First-principles data

compound & space group & functional & volume-normalised absorption cross-section of a small spherical particle in water over 400–700 nm [μm²/μm³] & volume-normalised absorption cross-section of a small spherical particle in water over 700–1350 nm [μm²/μm³] \\
\hline
MoRh2Pt & Ama2, #40 & r²SCAN & 5.7 & 2.6 \\
LiMgCd6 & P-6m2, #187 & r²SCAN & 6.6 & 1.8 \\
Ti3Ni2RhGa3 & P-62m, #189 & r²SCAN & 11 & 3.7 \\
NbRhPdCu & I-4m2, #119 & r²SCAN & 9.2 & 3.3 \\
LaIrAl2 & R-3m, #166 & r²SCAN & 23 & 5.7 \\
CaAg3Al3 & P2_1/m, #11 & r²SCAN & 12 & 5.2 \\
Ca5Rh2Zn5 & C2/m, #12 & r²SCAN & 27 & 6.4 \\
Ni4ZnN & C2/c & r²SCAN & 17 & 5.4 \\